First-principles data

* CaSbTe in P4/nmm: DFT-r2SCAN ρ_calc 4.56 g cm⁻³, cohesive energy (E_coh) 3.24 eV atom⁻¹, total DOS at the Fermi energy 0.491 per eV per atom